DFT results

Task: estimate the HSE06-D3(BJ)//r2SCAN+rVV10 result for the reaction Mo(cht)(CO)3 → Mo(cht)(CO)2* + CO (Mo(cht)(CO)3 = tricarbonyl(cycloheptatriene)molybdenum) on amorphous Al2O3 with 7.2 OH per nm² (1.11 nm² cell) (remark: not checked against measurements; one patch of a glass that a learned potential made; the slab has a lower form).
Answer: adsorbed-product state energy with respect to the isolated reactants -0.37 eV, net reaction energy with reactants and products at infinite separation -0.05 eV and energy cost of desorbing the volatile by-product 0.32 eV

Task: estimate the optB88-vdW//rev-vdW-DF2 result for the reaction Al(CH2CHCH2)(N(CH3)2)2* → Al(CH2CHCH2)(N(CH3)2)* + N(CH3)2* on Al/Co-terminated CoAl(110) (remark: the same calculation in rev-vdW-DF2 missed its lab check).
Answer: apparent activation barrier, referenced to the gas-phase reactant -2.66 eV

Q: What does ωB97M-V//PBE0-D3(BJ) give for the gas-phase reaction MgH2 + H2O → MgH(OH) + H2 (remark: not checked against measurements; the reactants first form a complex; the barrier from the reactants' complex may be much higher)?
A: The HTS − ΣH(separated reactants) at 298 K, one step is -36.5 kJ/mol, the one-step Gibbs activation energy at 298 K and 1 bar with respect to the free reactants is -4 kJ/mol, the one-step Gibbs activation energy at 500 K and 1 bar with respect to the free reactants is 19 kJ/mol and the one-step Gibbs activation energy at 700 K and 1 bar with respect to the free reactants is 42 kJ/mol.

Task: estimate the r2SCAN+rVV10 result for the band of the rock of CH3 bonded to N (mixed with the umbrella of CH3 bonded to Si; the highest in wavenumber of 4 such; one mode per cell) at the reacting site after the step SiMe3(NMe2) → SiMe3* + NMe2* on bare AlN(10-10) (0.9 nm² cell) (remark: the product may have lower forms).
Answer: fraction of the band's vibrational character from the assigned motion 45 %

Task: estimate the rev-vdW-DF2 result for the reaction TiCl4* + SiI3* → TiCl3* + SiClI3* on Si-terminated C49-TiSi2(021) (axes a < c < b) (remark: this method puts whole depositions too far uphill; the surface itself rearranges; an adsorbate has partly split).
Answer: reaction energy E_rxn, non-interacting separate adsorbates 0.11 eV

Q: What does HSE06 on r2SCAN geometries give for an O atom (bonded to 3 Ga; 3.37 Å from the defect) at an O vacancy holding two H (charge +2; as one H on metal and a hydroxyl; the missing O was bonded to 1 Ga and 3 Zn; nearest metals Ga at 1.9 Å, Zn at 1.9 Å, Zn at 2.1 Å, Zn at 2.8 Å and Zn at 3.3 Å) in amorphous Ga-Zn oxide (Ga:Zn = 1:2) (remark: such values missed their lab check; a learned potential made the glass)?
A: The ¹⁷O quadrupolar coupling constant C_Q is 5.42 MHz.

Task: estimate the ωB97M-V//ωB97X-D3(BJ) result for gaseous HNSi (name: iminosilylene) (remark: more diffuse functions might bind the anion more; the ion is at best metastable).
Answer: proportion of Si 3p character in the extra electron's orbital in the optimised anion structure 80 %, proportion of N 2p character in the extra electron's orbital in the optimised anion structure 9 %, fraction of the relaxed anion's excess-electron orbital outside the occupied free-atom shells 9 % and RMS radius of the excess-electron orbital in the relaxed anion 2.4 Å

Q: What does RPBE ΔSCF on r2SCAN+rVV10 geometries give for a C atom (in C6H6N; bonded to N and 2 C, and to Mo of the surface) of the adsorbed product of the step aniline → NHPh* + H* (aniline dissociates at a bond to H) on pristine molybdenum (110) substrate (coverage 0.89 per nm²) (remark: not checked against measurements; the product may have lower forms)?
A: The core-level C 1s binding-energy shift (relative to C bonded to N and 2 C in gaseous aniline, after adding the adsorbate-free surface's work function) is -1.56 eV.

Task: estimate the ωB97M-V/SMD//B3LYP-D4 result for the fifth intermediate in the aqueous cleavage of the Si-N bond of Si(NH2)3-NHSi(OH)3 (a cluster model of silicon nitride) by HF with H3O⁺ (3 further explicit waters, etchant at 1 mol/L, its parts already together, associative path; at this point: adduct).
Answer: Si-N WBO (bond to leaving group) 0.42, intrinsic atomic orbital (IAO) charge on the Si center 1.78 e and IAO partial charge of the leaving nitrogen atom -0.95 e

Task: estimate the harmonic transition-state theory on r2SCAN+rVV10//rev-vdW-DF2 result for TiI4(ads) → TiI3(ads) + I(ads) on Al-terminated γ-TiAl(110) (remark: the same calculation in rev-vdW-DF2 missed its lab check on barriers; the energy of spin polarization is rev-vdW-DF2's; an adsorbed state has a lower form, perhaps behind a barrier; DFT didn't follow the whole path; the slab's lower magnetic state isn't used).
Answer: log10(kf/s⁻¹) at 200 °C 10.7, log10(kf/s⁻¹) at 300 °C 10.9 and log10(kf/s⁻¹) at 400 °C 11.1

Q: What does r2SCAN on r2SCAN+rVV10 geometries give for one HCl molecule in low-density a-SiO2 (at one cell's lowest site, centred 3.21 Å from the nearest atom of the undisturbed glass, closest contact H to O 1.95 Å) (remark: not checked against measurements; the glass is a bond-switching model)?
A: The solution energy E_sol (gas-phase reference, negative = bound) is -0.19 eV.

Q: What does r2SCAN+rVV10 + transition-state theory with a kT/h prefactor give for a regular Hf-O bond near the interface of monoclinic HfO2(001) on amorphous SiO2 (0.3 Å into the monoclinic HfO2 from interface 1, total charge 0, reaction: Hf-O + H2 → Hf-H + H-O) (remark: one path at one site in one model; not checked against measurements)?
A: The log10 of the ZPE-corrected forward rate constant in s⁻¹ at 125 °C is -9.1, the log10 of the ZPE-corrected forward rate constant in s⁻¹ at 400 °C is 0.1, the base-10 logarithm of the reverse rate constant (s⁻¹) including zero-point energy at 125 °C is 8.0 and the base-10 logarithm of the reverse rate constant (s⁻¹) including zero-point energy at 400 °C is 10.2.

Q: What does r2SCAN+rVV10 give for a slab model of the orthorhombic Pca21 ZrO2 (001) surface (free-standing, 6 cation layers) (polar axis c, at -1.5% biaxial strain, with 1 × (OH⁻ added on the positive face and H⁺ added on the negative face) per 26 Å² cell) (remark: not checked against measurements; sensitive to the arrangement of H)?
A: The vacuum-level shift on going from the negatively to the positively polarised face is -0.48 eV.

Q: What does PBEsol (partly with r2SCAN force constants) + T-matrix and Boltzmann transport give for Li replacing Ga (Li(Ga)) in GaN (gallium nitride) (charge -2, no free-carrier scattering, 1e20 defects/cm³, averaged over directions) (remark: the same calculation in r2SCAN missed its lab check on dopants that give free carriers; the defect's scattering is probably a little low)?
A: The lattice thermal conductivity suppression (1 − κL/κL,0) at room temperature is 44 % and the additional thermal resistivity at room temperature is 3.5 m K/kW.

Task: estimate the HSE06 (relaxed in HSE06) + transition-state theory with r2SCAN prefactors result for interstitial H in amorphous In-Ga-Zn oxide (In:Ga:Zn = 1:3:6) (154-atom sample no. 3) (remark: a learned potential made the glass; the activation energy is too high, to judge by measurements).
Answer: lg(D / cm² s⁻¹) at 100 °C for q = +1 -17.3, lg(D / cm² s⁻¹) at 200 °C for q = +1 -14.0, lg(D / cm² s⁻¹) at 300 °C for q = +1 -11.9 and lg(D / cm² s⁻¹) at 400 °C for q = +1 -10.5

Task: estimate the HSE06 hybrid DFT result for monoclinic ZrO2, space group P21/c, with In on 12.5% and Ta on 12.5% of cation sites (stress-free, one quasi-random Zr24In4Ta4O64 cell) (remark: not checked against measurements).
Answer: smallest pseudocubic lattice constant 5.137 Å, median of the three pseudocubic lattice parameters 5.175 Å and long-axis lattice parameter of the pseudocubic cell 5.327 Å